Compound	Symmetry	Method	Unit-cell edge length a [Å]	Cell parameter along the b axis [Å]	c-axis lattice parameter [Å]	Calculated density [g/cm³]	Mean nearest-neighbour distance [Å]
orthorhombic TiW5	Cmmm, #65	PBE	3.176	13.48	4.498	16.67	2.723